Calculated properties

1. P3 Y1 Zr2 in Immm: DFT-r2SCAN interband ε2 (3 eV) 12, interband ε2 (5 eV) 8.7